Relaxed structures from a DFT study of aniline adsorbed on Ge(111), with one Cl on each top Ge atom

They can include metastable forms and reference structures, such as a clean host or a free molecule. Learned potentials proposed many of the starting structures, and made any amorphous part.

A slab (C6Cl9Ge54H16N), relaxed in r2SCAN+rVV10 with the first 27 atoms held:
86
Lattice="11.9997 0 0 -5.9999 10.3921 0 0 0 32" pbc="T T F"
H 0 0 5
H 4 0 5
H 8 0 5
H -2 3.464 5
H 2 3.464 5
H 6 3.464 5
H -4 6.928 5
H 0 6.928 5
H 4 6.928 5
Ge 0 0 6.541
Ge 4 0 6.541
Ge 8 0 6.541
Ge -2 3.464 6.541
Ge 2 3.464 6.541
Ge 6 3.464 6.541
Ge -4 6.928 6.541
Ge 0 6.928 6.541
Ge 4 6.928 6.541
Ge 0 2.309 7.357
Ge 4 2.309 7.357
Ge 8 2.309 7.357
Ge -2 5.773 7.357
Ge 2 5.773 7.357
Ge 6 5.773 7.357
Ge -4 9.237 7.357
Ge 0 9.237 7.357
Ge 4 9.237 7.357
Ge 0.003 2.308 9.793
Ge 4.004 2.307 9.793
Ge 8.001 2.307 9.793
Ge -1.996 5.771 9.794
Ge 2.003 5.771 9.793
Ge 6.003 5.771 9.793
Ge -3.996 9.236 9.793
Ge 0.003 9.237 9.793
Ge 4.003 9.236 9.792
Ge 2.006 1.153 10.613
Ge 6.005 1.152 10.62
Ge 10.003 1.153 10.61
Ge 0.005 4.616 10.616
Ge 4.005 4.615 10.614
Ge 8.005 4.616 10.615
Ge -1.995 8.08 10.615
Ge 2.003 8.081 10.61
Ge 6.006 8.079 10.609
Ge 6.015 1.146 13.071
Ge 10.001 1.147 13.054
Ge 2.008 1.151 13.062
Ge 0.006 4.615 13.067
Ge 4.007 4.614 13.064
Ge 8.008 4.612 13.066
Ge -1.989 8.079 13.065
Ge 2.008 8.084 13.054
Ge 6.005 8.079 13.056
Ge -1.99 3.453 13.841
Ge 2.009 3.459 13.84
Ge 6.008 3.458 13.841
Ge -3.993 6.925 13.831
Ge 0.015 6.925 13.841
Ge 4.006 6.926 13.83
Ge -5.994 10.39 13.825
Ge -1.99 10.388 13.84
Ge 2.014 10.383 13.861
Cl 11.949 0.003 15.981
Cl 10.009 3.441 15.998
Cl 2.013 3.456 15.997
Cl 6.011 3.464 15.999
Cl -3.991 6.927 15.995
Cl 0.025 6.931 15.998
Cl 3.979 6.978 15.985
Cl -1.996 10.383 15.999
Cl 2.041 10.363 16.012
H 6.01 7.222 18.441
H 6.783 8.703 18.432
N 6.041 8.15 18.832
H 11.656 0.378 18.983
H 3.68 6.963 19.01
C 3.634 8.046 19.047
C 4.819 8.788 18.951
C 4.745 10.185 19.033
C 9.519 0.423 19.18
H 9.483 1.505 19.232
C 2.414 8.687 19.193
H 1.508 8.095 19.257
C 2.342 10.076 19.257
H 7.387 0.181 19.372

A slab (C6Cl9Ge54H16N), relaxed in r2SCAN+rVV10 with the first 27 atoms held:
86
Lattice="11.9997 0 0 -5.9999 10.3921 0 0 0 32" pbc="T T F"
H 0 0 5
H 4 0 5
H 8 0 5
H -2 3.464 5
H 2 3.464 5
H 6 3.464 5
H -4 6.928 5
H 0 6.928 5
H 4 6.928 5
Ge 0 0 6.541
Ge 4 0 6.541
Ge 8 0 6.541
Ge -2 3.464 6.541
Ge 2 3.464 6.541
Ge 6 3.464 6.541
Ge -4 6.928 6.541
Ge 0 6.928 6.541
Ge 4 6.928 6.541
Ge 0 2.309 7.357
Ge 4 2.309 7.357
Ge 8 2.309 7.357
Ge -2 5.773 7.357
Ge 2 5.773 7.357
Ge 6 5.773 7.357
Ge -4 9.237 7.357
Ge 0 9.237 7.357
Ge 4 9.237 7.357
Ge 0.002 2.308 9.794
Ge 4.003 2.307 9.794
Ge 8.005 2.307 9.793
Ge -1.996 5.77 9.792
Ge 2.002 5.772 9.794
Ge 6.003 5.771 9.794
Ge -3.996 9.235 9.792
Ge 0.005 9.236 9.792
Ge 4.002 9.236 9.794
Ge 2.004 1.151 10.613
Ge 6.006 1.152 10.612
Ge 10.005 1.151 10.618
Ge 0.005 4.616 10.617
Ge 4.004 4.616 10.615
Ge 8.005 4.614 10.612
Ge -1.993 8.079 10.605
Ge 2.005 8.08 10.617
Ge 6.005 8.081 10.613
Ge -1.991 8.078 13.047
Ge 2.006 1.153 13.063
Ge 6.006 1.151 13.059
Ge 10.002 1.153 13.07
Ge 0.004 4.624 13.067
Ge 4.005 4.616 13.064
Ge 8.005 4.615 13.06
Ge 1.998 8.077 13.066
Ge 6.004 8.078 13.063
Ge -1.992 3.464 13.844
Ge 2.004 3.462 13.839
Ge 6.007 3.46 13.837
Ge -3.989 6.926 13.827
Ge 4.004 6.926 13.839
Ge -5.992 10.387 13.836
Ge -1.992 10.383 13.827
Ge 2.004 10.386 13.844
Ge 0.001 6.928 13.859
Cl -1.986 3.466 16
Cl 2.014 3.451 15.997
Cl 6.014 3.456 15.995
Cl -3.921 6.912 15.982
Cl -0.011 6.938 16.01
Cl 4.018 6.923 15.997
Cl -1.945 10.331 15.982
Cl -5.975 10.378 16
Cl 2.005 10.38 16
H -4.649 8.644 18.453
H -3.835 10.102 18.457
N -3.89 9.175 18.849
H -3.581 6.546 19
C -2.652 7.104 19.046
C -2.686 8.502 18.962
H -1.493 10.293 19.012
C -1.479 9.209 19.052
H -1.442 5.355 19.247
C -1.446 6.438 19.192
C -0.278 8.532 19.198
C -0.247 7.142 19.265
H 0.644 9.098 19.258
H 0.693 6.618 19.379

A slab (C6Cl9Ge54H16N), relaxed in r2SCAN+rVV10 with the first 27 atoms held:
86
Lattice="11.9997 0 0 -5.9999 10.3921 0 0 0 32" pbc="T T F"
H 0 0 5
H 4 0 5
H 8 0 5
H -2 3.464 5
H 2 3.464 5
H 6 3.464 5
H -4 6.928 5
H 0 6.928 5
H 4 6.928 5
Ge 0 0 6.541
Ge 4 0 6.541
Ge 8 0 6.541
Ge -2 3.464 6.541
Ge 2 3.464 6.541
Ge 6 3.464 6.541
Ge -4 6.928 6.541
Ge 0 6.928 6.541
Ge 4 6.928 6.541
Ge 0 2.309 7.357
Ge 4 2.309 7.357
Ge 8 2.309 7.357
Ge -2 5.773 7.357
Ge 2 5.773 7.357
Ge 6 5.773 7.357
Ge -4 9.237 7.357
Ge 0 9.237 7.357
Ge 4 9.237 7.357
Ge 0.004 2.307 9.793
Ge 4.002 2.307 9.793
Ge 8.003 2.309 9.794
Ge -1.996 5.772 9.794
Ge 2.003 5.772 9.792
Ge 6.003 5.772 9.793
Ge -3.996 9.237 9.794
Ge 0.002 9.237 9.793
Ge 4.004 9.237 9.793
Ge 2.005 1.153 10.62
Ge 6.004 1.153 10.615
Ge 10.005 1.153 10.615
Ge 0.006 4.615 10.612
Ge 4.005 4.615 10.609
Ge 8.005 4.617 10.617
Ge -1.996 8.081 10.615
Ge 2.004 8.082 10.609
Ge 6.006 8.081 10.614
Ge 2.007 1.162 13.072
Ge 6.004 1.157 13.065
Ge 10.009 1.157 13.065
Ge 0.013 4.616 13.058
Ge 4.002 4.617 13.053
Ge 8.006 4.616 13.067
Ge -1.993 8.081 13.064
Ge 2.008 8.081 13.056
Ge 6.007 8.082 13.062
Ge -1.987 3.466 13.842
Ge 6.002 3.467 13.842
Ge -3.992 6.926 13.841
Ge 0.01 6.924 13.831
Ge 4.008 6.924 13.83
Ge -5.991 10.39 13.841
Ge -1.993 10.39 13.841
Ge 2.007 10.39 13.83
Ge 2.01 3.469 13.861
Cl -1.975 3.462 15.998
Cl 2.028 3.5 16.013
Cl 5.996 3.465 15.998
Cl -3.99 6.924 15.998
Cl 0.046 6.877 15.987
Cl 3.982 6.866 15.984
Cl -5.994 10.38 15.999
Cl -1.983 10.382 16
Cl 2.01 10.388 15.994
H 1.198 8.52 18.445
H 2.864 8.632 18.455
N 2.055 8.178 18.849
H 0.019 6.487 19.007
C 2.147 6.802 18.97
H 4.298 6.778 19.027
C 0.993 6.012 19.054
C 3.396 6.175 19.065
C 1.092 4.638 19.201
C 3.484 4.799 19.21
H 0.186 4.045 19.255
C 2.335 4.016 19.274
H 4.461 4.334 19.272
H 2.408 2.942 19.389

A slab (C6Cl9Ge54H16N), relaxed in r2SCAN+rVV10 with the first 27 atoms held:
86
Lattice="11.9997 0 0 -5.9999 10.3921 0 0 0 32" pbc="T T F"
H 0 0 5
H 4 0 5
H 8 0 5
H -2 3.464 5
H 2 3.464 5
H 6 3.464 5
H -4 6.928 5
H 0 6.928 5
H 4 6.928 5
Ge 0 0 6.541
Ge 4 0 6.541
Ge 8 0 6.541
Ge -2 3.464 6.541
Ge 2 3.464 6.541
Ge 6 3.464 6.541
Ge -4 6.928 6.541
Ge 0 6.928 6.541
Ge 4 6.928 6.541
Ge 0 2.309 7.357
Ge 4 2.309 7.357
Ge 8 2.309 7.357
Ge -2 5.773 7.357
Ge 2 5.773 7.357
Ge 6 5.773 7.357
Ge -4 9.237 7.357
Ge 0 9.237 7.357
Ge 4 9.237 7.357
Ge 0.002 2.307 9.795
Ge 4.003 2.307 9.793
Ge 8.002 2.308 9.794
Ge -1.997 5.773 9.794
Ge 2.003 5.772 9.793
Ge 6.004 5.772 9.792
Ge -3.997 9.238 9.793
Ge 0.001 9.236 9.794
Ge 4.002 9.235 9.793
Ge 2.004 1.153 10.618
Ge 6.004 1.152 10.617
Ge 10.003 1.152 10.616
Ge 0.004 4.617 10.614
Ge 4.005 4.615 10.606
Ge 8.005 4.617 10.614
Ge -1.998 8.081 10.617
Ge 2.002 8.081 10.612
Ge 6.007 8.082 10.61
Ge 4.008 4.618 13.049
Ge 2.003 1.153 13.069
Ge 6.005 1.155 13.068
Ge 10.005 1.151 13.066
Ge 0.003 4.615 13.064
Ge 8.001 4.617 13.061
Ge -2.002 8.08 13.068
Ge 2.009 8.078 13.06
Ge 6.003 8.078 13.054
Ge -1.997 3.461 13.839
Ge 2.011 3.466 13.836
Ge 6.003 3.464 13.842
Ge 0.005 6.926 13.831
Ge 4.009 6.921 13.833
Ge 7.999 6.923 13.848
Ge -5.994 10.383 13.841
Ge -1.994 10.39 13.843
Ge 2.005 10.385 13.839
Cl -1.991 3.46 15.997
Cl 2.041 3.483 15.996
Cl 5.992 3.507 15.994
Cl 0.008 6.922 15.995
Cl 4.053 6.903 15.985
Cl 7.976 6.908 16.002
Cl -1.989 10.388 16
Cl 2.012 10.377 16
Cl 6.009 10.373 15.998
H 1.423 5.618 18.496
H 1.781 7.25 18.553
N 1.999 6.333 18.913
H 3.056 3.903 18.972
C 3.785 4.705 19.029
C 3.348 6.035 18.993
C 5.135 4.413 19.139
C 4.303 7.057 19.087
H 3.977 8.092 19.066
H 5.451 3.376 19.166
C 6.082 5.431 19.215
C 5.652 6.752 19.192
H 7.136 5.195 19.296
H 6.374 7.559 19.253
